First-principles data

| Compound | Symmetry | System | Functional | Remark | Result |
|---|---|---|---|---|---|
| CaAl₄ | #139 | Cl substituting for Al in an off-center position, Al 4d site | RPBE | not checked against measurements | relative formation energy of Cl (most stable site = 0) under extreme Al-rich conditions, at which a native defect forms at no energy cost 0.88 eV; relative formation energy of Cl (most stable site = 0) under extreme Ca-rich conditions, at which a native defect forms at no energy cost 0.27 eV; formation energy above that of the most favorable Cl site, for chemical potentials at the middle of their allowed range 0.27 eV |
| bare Mo(110) | - | C atom (bonded to H and 2 C) of intact adsorbed Pt(MeCp)Me3, coverage 0.89 per nm² | PBEsol ΔSCF on r2SCAN+rVV10 geometries | not checked against measurements; partly dissociated, with a bond stretched by over 18% | core-level C 1s binding-energy shift (relative to C bonded to H, 2 C and Pt in gaseous Pt(MeCp)Me3, 1.43, 1.43 and 2.33 Å from its heavy neighbours, after adding the adsorbate-free surface's work function) -1.54 eV |